Within rev-vdW-DF2, the TaSi2(10-12) slab with one Pt atom substituted at the Ta site 0.8 Å below its Si-terminated surface is found to have a z(Pt) − z(top atoms of clean surface) of -1.04 angstrom, a Δr(Pt) relative to the lattice site of 0.26 angstrom, a distance from the platinum atom to its nearest silicon neighbor of 2.43 angstrom, a partial charge on Pt from Bader analysis of -1.25 e and a maximal displacement magnitude among host atoms of 0.15 angstrom.
Within rev-vdW-DF2, Pt substituting for one Ru atom 3.9 Å beneath the stepped Ru(10-15) surface is found to have a z(Pt) − z(top atoms of clean surface) of -3.87 angstrom, a Δr(Pt) relative to the lattice site of 0.01 angstrom, a distance from the platinum atom to its nearest ruthenium neighbor of 2.67 angstrom, a partial charge on Pt from Bader analysis of -0.48 e and a maximal displacement magnitude among host atoms of 0.06 angstrom.
Within rev-vdW-DF2, Pt substituting for one Mo atom 0.7 Å beneath the stepped Mo(321) surface is found to have a z(Pt) − z(top atoms of clean surface) of -0.78 angstrom, a Δr(Pt) relative to the lattice site of 0.05 angstrom, a distance from the platinum atom to its nearest molybdenum neighbor of 2.64 angstrom, a partial charge on Pt from Bader analysis of -1.12 e and a maximal displacement magnitude among host atoms of 0.09 angstrom.